Computed values

With optB86b-vdW, we obtain for Al3Fe2RhTa3 (space group P-62m, #189) (remark: doubtful: it includes the strain energy of another functional's geometry) an E_f of -0.40 eV atom⁻¹.
Calculations on Hf5AlC2 (space group P-6m2) with WC yield a mean density of states in a window of roughly ±0.2 eV centred on EF of 0.385 states/eV per atom.
With HSE06+D3, we obtain for C6H16Al2Cl4N2 (space group P-1, #2) (under uniaxial strain of +0.5% in the [010] direction) a calculated VBM–CBM gap of 7.00 eV.
With HSE06, we obtain for AgHg2Mg4Rh (space group R-3m, #166) (remark: doubtful: it includes the strain energy of another functional's geometry) an E_f of -0.34 eV atom⁻¹.
With SCAN+rVV10, we obtain for GeSb4Se7 (space group P-3m1, #164) (under uniaxial strain of +1% in the [1-100] direction) an E_strain of 0.569 meV/atom and an axial stress under uniaxial loading (tensile positive) of 0.750 GPa.
Calculations on C7H10NO5P (space group P-1) with HSE06+D3(BJ) yield an effective mass of electrons of 3.07 mₑ.
Calculations on CdI2-type NiO2 (under uniaxial strain of +1.5% in the [0001] direction) with mTASK yield an effective mass of electrons of 1.12 mₑ.
With HSE06, we obtain for Ag2Li7Mg5Ni4 (space group Cm, #8) ((001) biaxial strain, ε = -1%) a calculated VBM–CBM gap of 0.00 eV.
Calculations on Al8N4AsP3 (space group Cm) (+0.75% uniaxial strain along [010]) with HSE06 yield a calculated minimum direct band gap of 0.781 eV, an E_strain of 0.504 meV/atom and an axial stress under uniaxial loading (tensile positive) of 1.516 GPa.
With MACE-MPA-0 (machine-learned potential), we obtain for FePd12Pt3 (space group P4/mmm, #123) (under 5 GPa pressure) an average volume per atom of 14.8 Å³ per atom.
Calculations on Nb3V (space group Cmcm, #63) (under uniaxial strain of -3% in the [001] direction) with BEEF-vdW yield a mean density of states in a window of roughly ±0.2 eV centred on EF of 1.589 states/eV per atom, an E_strain of 7.652 meV/atom and an axial stress under uniaxial loading (tensile positive) of -4.157 GPa.
Calculations on Ag2CoS4Sn (space group I-4, #82) ((001) in-plane biaxial strain of +1%, no out-of-plane cell relaxation) with HSEsol yield a largest single-site spin moment (m_max) of 2.523 μ_B.
With PBEsol, we obtain for Al7As3P3Sb (space group Imm2, #44) a calculated minimum direct band gap of 0.862 eV.
With HSE06, we obtain for BeCd2SSe2 (space group Cm, #8) a bulk modulus K of 61 GPa.
Calculations on K3Se4Ta (space group I-42m, #121) with AM05 (remark: doubtful: it includes the strain energy of another functional's geometry) yield an E_f of -1.01 eV atom⁻¹.
With r2SCAN, we obtain for CMnTa (space group P-62m, #189) a mean density of states in a window of roughly ±0.2 eV centred on EF of 0.515 states/eV per atom.